rutile GeO$_2$, under +4.5% shear between [001] and [100] | r²SCAN | mean nearest-neighbour (NN) spacing: 1.859 angstrom | d$_{min}$(Ge–first shell): 1.859 angstrom | maximum distance from Ge to its first-shell neighbors: 1.909 angstrom
Mg$_2$CdSc$_6$In$_3$ (space group C2/m) | LAK (remark: doubtful: it includes the strain energy of another functional's geometry) | alloy formation enthalpy from the P4/mmm parent compounds MgSc$_2$In and CdSc$_2$In: 4.726 meV atom⁻¹